{"compound": "C22H34Cu2I2O4S4", "space_group": "C2/m", "system": "self-trapped electron", "method": "r²SCAN+rVV10", "trapping energy [eV]": 0.48, "trap level below the conduction band edge [eV]": 1.83, "structural distortion energy ΔE_dist [eV]": 1.35}
{"compound": "monoclinic Mg2Ge3O8", "space_group": "C2/m", "system": "point defect Li(Mg), in the growth environment that most promotes this defect", "method": "r²SCAN with HSE06 band edges", "remark": "further charges may be stable", "defect formation energy with E_F halfway between the VBM and CBM [eV]": 0.60}
{"compound": "rhombohedral Ba3Al(BO3)3", "space_group": "R-3", "system": "point defect B(Al), Wyckoff position 3a (0, 0, 0)", "method": "r²SCAN with HSE06 band edges", "remark": "further charges may be stable", "unpaired-electron count n_unp at a net charge of 0": 0.00, "unpaired-electron count n_unp at a net charge of -1": 1, "unpaired-electron count n_unp at a net charge of -2": 0.00, "unpaired-electron count n_unp at a net charge of -3": 1}
{"compound": "ZnMo2O7", "space_group": "P21", "system": "interstitial H", "method": "HSE", "charge-state transition level (+/0) referenced to the VBM [eV]": 3.39, "charge-state transition level (+/0) under the CBM [eV]": 1.46}
{"compound": "strontium titanium oxide", "system": "gallium diffusing interstitially, tetragonal, q = +3", "method": "RPA+ on r²SCAN's orbitals", "remark": "this method missed its lab check", "activation energy for 3D migration [eV]": 0.36}
{"compound": "(100) orthorhombic Ba4Sn3O10 surface", "space_group": "Cmce", "system": "outermost layer half a layer of O, subsurface 2 O and Ba4Sn3O4", "method": "r²SCAN", "shift of the outer O atoms toward the vacuum, relative to the slab midplane [Å]": -0.42}
{"compound": "Ni2GeO4", "space_group": "Fd-3m", "system": "(100) surface, ending in half a plane of Ni2O4 over Ge", "method": "r²SCAN+U", "height of occupied surface states above the valence-band maximum (VBM) [eV]": 0.55, "mean in-plane tensile surface stress [N/m]": -0.5}
{"compound": "(0001) CaCu5-type LaCu5 surface", "system": "outermost layer LaCu2, subsurface 3 Cu", "method": "r²SCAN", "WF [eV]": 3.14}
{"compound": "rhombohedral CsTmS2", "space_group": "R-3m", "system": "point defect Mg(Tm)", "method": "r²SCAN+rVV10 with HSE06 band edges", "number of unpaired electrons outside 4f shells in charge state +1": 0.00, "number of unpaired electrons outside 4f shells in charge state 0": 1, "number of unpaired electrons outside 4f shells in charge state -1": 0.00}
{"compound": "orthorhombic BaYCuTe2Se", "space_group": "Cmcm", "system": "point defect V(Cu)", "method": "HSE", "charge-state transition level (0/-) referenced to the VBM [eV]": 0.03, "charge-state transition level (0/-) under the CBM [eV]": 1.24}
{"compound": "(11-1) monoclinic Cu2CdSnTe3S surface", "space_group": "Cm", "system": "outermost layer half a layer of Cd, subsurface S, from the bulk band edges", "method": "r²SCAN+rVV10", "CBM depth below vacuum [eV]": 4.99}
{"compound": "ZrTi7N8", "space_group": "Fm-3m", "system": "dilute Hf solute", "method": "r²SCAN", "remark": "it replaces Zr; with a chemical potential of -2.88 eV for the replaced atom", "solution energy relative to the elemental solute [eV]": -3.04}
{"compound": "tetragonal Ni5AsTe2", "space_group": "I4/mmm", "method": "r²SCAN+rVV10", "E_exf [meV Å⁻²]": 31.1, "E_exfoliation [meV per atom]": 54, "single-layer electronic density of states at the Fermi energy [per eV per atom]": 0.60, "monolayer work function [eV]": 4.28, "geometric thickness of one layer (without vdW radii) [Å]": 6.53}
{"compound": "AuOF", "space_group": "R-3", "system": "N on O's site", "method": "DD-RSH-CAM", "charge-state transition level (+/0) referenced to the VBM [eV]": 0.56, "charge-state transition level (+/0) under the CBM [eV]": 4.64, "charge-state transition level (0/-) referenced to the VBM [eV]": 4.26, "charge-state transition level (0/-) under the CBM [eV]": 0.94}
{"compound": "(001) tetragonal Gd5Au2Sb surface", "space_group": "I4/mcm", "system": "outermost layer Sb, subsurface 2 Gd", "method": "r²SCAN", "WF [eV]": 4.37}
{"compound": "tetragonal In2MoO6", "space_group": "P42/mnm", "system": "point defect In(i)", "method": "r²SCAN with HSE06 band edges", "remark": "further charges may be stable", "zero-phonon energy for hole capture at a centre of charge +2 [eV]": 2.00, "E_rel (h⁺ capture at q = +2) [eV]": 0.63, "average vibrational quantum for hole capture by a center of charge +2 [meV]": 74, "lower bound on the electron–phonon coupling strength (Huang–Rhys S) for hole capture at defect charge +2": 8.5, "classical barrier for nonradiative hole capture in charge state +2 [eV]": 0.74, "emission maximum assuming radiative hole capture by a center of charge +2 [eV]": 1.37}
{"compound": "Ca2CuFeO3Se", "space_group": "P4/nmm", "system": "(001) surface, ending in half a plane of Cu over Se", "method": "r²SCAN", "E_surf [J/m²]": 0.91}
{"compound": "PbLa2I8", "space_group": "C2/m", "method": "r²SCAN+rVV10", "convex hull distance ΔE_hull [meV per atom]": 28, "atomisation energy per atom [eV per atom]": 3.57, "theoretical density [g/cc]": 5.49, "E_form (SOC) [eV per atom]": -1.425}
{"compound": "CdSc2Se4", "space_group": "Fd-3m", "system": "Cd vacancy, in the growth that favours it most", "method": "r²SCAN+rVV10 with HSE06 band edges", "remark": "further charges may be stable", "defect formation energy with E_F halfway between the VBM and CBM [eV]": 1.04}
{"compound": "orthorhombic LiB13C2", "space_group": "Imma", "system": "point defect Al(C)", "method": "r²SCAN with HSE06 band edges", "unpaired-electron count n_unp at a net charge of +1": 0.00, "unpaired-electron count n_unp at a net charge of 0": 1, "unpaired-electron count n_unp at a net charge of -1": 0.00}
{"compound": "monoclinic hafnium dioxide", "space_group": "P21/c", "system": "Mg(Hf)–Ti(Hf) center", "method": "HSE", "remark": "Mg_Hf–Ti_Hf(-4) may not be converged", "total spin moment for q = -4 [μB]": 2}
{"compound": "monoclinic cadmium orthoarsenate", "space_group": "P21/c", "system": "point defect O(i), in the growth environment that most promotes this defect", "method": "r²SCAN with HSE06 band edges", "formation energy (charge +2, Fermi level at VBM) [eV]": 0.98, "formation energy (charge +1, Fermi level at VBM) [eV]": 1.49, "formation energy (charge 0, Fermi level at VBM) [eV]": 2.55, "formation energy (charge -1, Fermi level at VBM) [eV]": 4.72, "formation energy (charge -2, Fermi level at VBM) [eV]": 7.12}
{"compound": "LaNi0.5Fe0.5O3", "space_group": "R-3c", "system": "configurationally random alloy", "method": "r²SCAN+U", "remark": "The cell didn't keep the structure that is given, since the atoms of one kind of site moved 0.15 Å together, so its values are those of a distorted form; One of its two starts of the spins gave no result, and may have been far lower, so its energies are only upper limits", "mean magnitude of m_s(Fe) inside atomic spheres [μB]": 3.80, "mean magnitude of m_s(Ni) inside atomic spheres [μB]": 1.40, "mean magnitude of m_s(O) inside atomic spheres [μB]": 0.08}
{"compound": "(001) monoclinic Mg2NiTa2O8 surface", "space_group": "C2/c", "system": "outermost layer O, subsurface 2 O, from the bulk band edges", "method": "r²SCAN+U", "CBM depth below vacuum [eV]": 3.35}
{"compound": "(100) tetragonal Sc2ZrCu surface", "space_group": "P4/mmm", "system": "outermost layer half a layer of Sc, subsurface ZrCu", "method": "r²SCAN", "shift of the outer Sc atoms toward the vacuum, relative to the slab midplane [Å]": -0.14}
{"compound": "(100) tetragonal Zr3Te surface", "space_group": "I-4", "system": "outermost layer Zr, subsurface Te", "method": "r²SCAN", "shift of the outer Zr atoms toward the vacuum, relative to the slab midplane [Å]": -0.36}
{"compound": "monoclinic indium gallium zinc oxide", "space_group": "P2/m", "system": "Mg(Zn)–N(O) center, ordered arrangement of the alloy atoms", "method": "HSE", "remark": "Mg_Zn–N_O(+5) has rearranged away from the named sites; Mg_Zn–N_O(+5) may not be converged; N_O(+5) may not be converged", "pairing energy for (Mg(Zn)–N(O))^5+ formed from Mg(Zn)^0 + N(O)^5+ (energy cost of separating the pair) [eV]": -0.55}
{"compound": "(10-10) hexagonal NbMnGe surface", "space_group": "P-62m", "system": "outermost layer NbMnGe, subsurface Mn and, on the other side, outermost layer Mn, subsurface Ge", "method": "r²SCAN", "averaged surface energy E_surf [J/m²]": 2.05, "half the trace of the mean surface stress tensor (tensile positive) [N/m]": 2.2}
{"compound": "monoclinic barium hexaselenodiphosphate(IV)", "space_group": "P21/c", "system": "point defect V(Se), crystallographic site 4e, x/a = 0.33, y/b = 0.52, z/c = 0.26", "method": "r²SCAN+rVV10 with HSE06 band edges", "zero-phonon transition energy for electron capture by the q = +1 defect [eV]": 2.73, "lattice reorganization energy λ (e⁻ capture, initial q = +1) [eV]": 0.62, "⟨ħω⟩ (e⁻ capture, initial q = +1) [meV]": 34, "lower bound on the HR factor for electron capture at charge +1": 18.3, "classical barrier for nonradiative electron capture in the +1 charge state [eV]": 1.78, "photoluminescence peak energy for radiative recombination of a conduction-band electron with the defect in charge state +1 [eV]": 2.11}
{"compound": "monoclinic AgIr(SO4)2", "space_group": "C2/m", "system": "point defect Cd(Ag), in the growth environment that most promotes this defect", "method": "r²SCAN with HSE06 band edges", "remark": "further charges may be stable", "defect formation energy with E_F halfway between the VBM and CBM [eV]": 1.93}
{"compound": "(010) monoclinic Sr2RhF8 surface", "space_group": "C2/m", "system": "outermost layer 2 F, subsurface Sr2RhF4", "method": "r²SCAN", "sphere-integrated magnetic moment of the topmost rhodium atoms [μB]": 0.58}
{"compound": "(100) orthorhombic VRhAs surface", "space_group": "Pnma", "system": "outermost layer V, subsurface Rh", "method": "r²SCAN", "E_surf [J/m²]": 1.80}